DFT results

G₀W₀@r2SCAN + r2SCAN relaxation energies gives Ar_i in ferroelectric LiO3Ta (space group R3c) (remark: the carriers may be the host's own; a lower state may be missing; the guest may have taken a host atom's site; an unsure finite-size correction; the host's gap is unsure; the carriers probably lie mostly on the host's atoms; not converged with the cell's size; not checked against measurements) a transition level above valence band (+4/+3) of 1.48 eV. rev-vdW-DF2 predicts that the band of the bend of GeH bonded to three Ge (2 modes per cell) at the reacting site before the step Ge-H* + HfCl4 → Ge-HfCl3* + HCl on Ge(111) with each topmost Ge atom capped by a single H (A_cell = 1.2 nm²) has a harmonic wavenumber (intensity-weighted mean) of 533 cm-1. RPBE on r2SCAN+rVV10 geometries gives one Sn atom on a substrate-free 1T-ZrS2 single layer with an isolated S vacancy in the upper atomic plane of S (remark: the same calculation in r2SCAN+rVV10 missed its lab check) a binding energy (at its deepest site, against the free atom, positive if bound) of 2.38 eV, an energy relative to the free atom (at the transition state for passing through) of 0.86 eV, an energy relative to an adatom on the pristine sheet (at its deepest site) of -0.29 eV and an energy relative to an adatom on the pristine sheet (at the transition state for passing through) of 2.95 eV. harmonic transition-state theory on r2SCAN+rVV10//rev-vdW-DF2 predicts that the reaction dmpd* + O* → CH3C(CH2)CHC(CH2)CH2* + OH* on Ru(10-15) (dmpd: 2,4-dimethylpentadienyl) (remark: the same calculation in rev-vdW-DF2 missed its lab check on barriers) has a log10 of the forward rate constant in s⁻¹ (200 °C, per site at unit coverages) of -4.9, a log10 of the forward rate constant in s⁻¹ (300 °C, per site at unit coverages) of -1.8, a log10 of the forward rate constant in s⁻¹ (400 °C, per site at unit coverages) of 0.4 and a log10 of the backward rate constant in s⁻¹ (300 °C, per site at unit coverages) of -0.1.